According to the study of adsorption in HSE06+D4 (starting from r2SCAN+rVV10's structures), a K2Te2Zn(0 1 0) slab [Ibam, No. 72] has an energy of adsorption of CO from the D4-corrected HSE06 hybrid functional of -0.24 eV.

According to r2SCAN+rVV10, kesterite CZTSe [I-4, No. 82] has a shear elastic modulus of 26 GPa and an elastic modulus of 70 GPa.

According to HSE06, zinc silicate-II has a calculated Eg of 4.69 eV. In the lab, Zn2SiO4 (willemite, R-3) shows a band gap of 5.4 eV.

At the HSE06 level, a neutral O-site vacancy (VO) in GeNaO4Sm [Pnma, No. 62] (remark: 4f moments left out) shows a total magnetic moment change ΔM upon vacancy formation of 0.00 μB.

According to r²SCAN, the Si interstitial (Si_i) in C3Hf2Ta2 [C2/m, No. 12] has a Si–host binding energy for a single guest atom of -2.03 eV, a volume occupied by a single inserted Si atom of 12.6 Å³ and a change in the cell's net magnetic moment due to a single silicon interstitial of 0.00 μB.

At the r2SCAN+rVV10 level, Ca3GaO [Pm-3m] shows a shear elastic modulus of 44 GPa and an elastic modulus of 105 GPa.

According to r2SCAN+rVV10, Ca2Ge2O10TiZr [P-1, No. 2] has a formation energy per atom of -2.97 eV per atom.

At the r2SCAN+rVV10 level, Y4CoTe [Pnma] shows a mean atomic volume of 25.9 Å3/atom.

According to r²SCAN, Tl2Ti4O9 [C2/m] has a formation energy per atom of -2.85 eV per atom.

At the r2SCAN+rVV10 level, an InSb2Te(3 1 0) slab [P4/mmm, No. 123] shows a surface energy per unit area of 0.47 J/m2.

At the r2SCAN+rVV10 level, BiGa2Te [I4_1/amd, No. 141] shows a crystal density of 7.83 g/cc, a signed distance to the hull of all other phases (positive above) of 163 meV/atom, a cohesive energy of 2.82 eV per atom and a D(EF) of 0.38 per eV per atom.

According to r2SCAN+rVV10, the (010) surface of Y4PtSe3 [Cmcm] has an E_vac − EF of 2.84 eV.

At the r²SCAN level, BiGa2Sm5 [I4/mcm, No. 140] shows a compression modulus of 54 GPa.

According to r²SCAN, a GeSiY(0 6 1) slab [Cmcm, No. 63] has an E_vac − EF of 4.31 eV.

At the r2SCAN+rVV10 level, As4Fe3Ni [Pm, No. 6] shows a maximum local magnetic moment of 2.09 μB, a μ_0M_s of 0.20 T and an absolute DOS spin polarization at EF of 53 %.

According to r²SCAN, ZrMoCr [Imma] has a crystal density of 7.71 g/cc, a signed distance to the hull of all other phases (positive above) of 71 meV/atom, a cohesive energy of 4.93 eV per atom and a D(EF) of 0.55 per eV per atom.

At the r²SCAN level, a neutral Ti-site vacancy (VTi) in G-phase Al16Ni7Ti6 shows a total magnetic moment change ΔM upon vacancy formation of 0.00 μB.

At the r²SCAN level, a HfO16Ti7(0 1 -1) slab [P1, No. 1] shows a surface energy per unit area of 1.16 J/m2.

At the r2SCAN+rVV10 level, Mo3RaTe3 [P6_3/m, No. 176] shows a mean atomic volume of 26.9 Å3/atom.

According to r²SCAN, CuGeZr [Pnma, No. 62] has a magnetic moment per atom of 0.00 Bohr magnetons per atom.

According to r²SCAN, S2Sc2Te [Immm, No. 71] has a formation energy per atom of -1.93 eV per atom.

At the HSE06 level, AlGa3N4 [Pm, No. 6] shows a calculated Eg of 3.76 eV. Measurements on Al0.25Ga0.75N (alloy) find an optical gap of 4.2 eV (film, nanostructure, 10 K, approximate absorption edge, waveguide layer in GaN quantum dot heterostructure, photoluminescence excitation).

At the r2SCAN+rVV10 level, AuInSe2 [I-42m, No. 121] shows a calculated Eg of 1.80 eV.

According to r2SCAN+rVV10, the (0001) surface of La5Pb3 [P63/mcm] has a surface energy per unit area of 0.88 J/m2.

According to G0W0@r2SCAN (with r2SCAN's spin-orbit coupling added), CsNa2AuS2 [Pnnm] has a calculated spin-orbit-corrected G0W0 minimum direct gap of 3.89 eV and a calculated ΔEg (direct minus fundamental, SOC-corrected G0W0) of 0.06 eV.

According to r²SCAN, an O7Ta2Zn2(0 2 1) slab [C2/m, No. 12] (atoms: as cut) has a semilocal IP of 8.87 eV and a semilocal electron affinity χ = E_vac − EC of 4.94 eV.

According to HSE06, Mg2Ge3O8 [C2/m] has a calculated Eg of 5.38 eV.

At the r²SCAN level, Ti2TcOs [Fm-3m] shows a formation energy per atom of -0.70 eV per atom.

At the r2SCAN+U level, Ba2O4V [P2_1/c, No. 14] (remark: the magnetic order is undecided) shows a magnetic moment per atom of 0.14 Bohr magnetons per atom.

At the r2SCAN+U level, In3MoO7 [P2_1, No. 4] shows a calculated minimum vertical gap between the valence and conduction bands of 1.58 eV.

At the r2SCAN+rVV10 level, HfIn3Rh4 [P4/mmm, No. 123] shows a shear elastic modulus of 64 GPa and an elastic modulus of 172 GPa.

According to r²SCAN, a NiAs-type nickel bismuthide(20-21) slab (without spin polarization) has a surface energy per unit area of 0.64 J/m2.